α-Al2O3 [R-3c], C on O's site next to interstitial Cu, charge 0, spin 1/2, about C1 symmetry, nucleus: O with 4 Al at 1.85 to 2.10 Å and 1 Cu at 2.10 Å, 2.1 Å from the atom with the most spin by HSE06 => principal ¹⁷O hyperfine value (smallest in size) -15.3 MHz, principal ¹⁷O hyperfine value (middle in size) -15.5 MHz, principal ¹⁷O hyperfine value (largest in size) -33.1 MHz, core-polarization part of the isotropic ¹⁷O hyperfine coupling 4.30 MHz